Task: estimate the HSE06 result for the silicon atom hopping along the O-Si⁴⁺-O linkage in model A of the amorphous SiO₂ network (around site 12, Si-O-Si bond angles of 123° and 154°).
Answer: final-state energy relative to the initial state of the hop 1.45 eV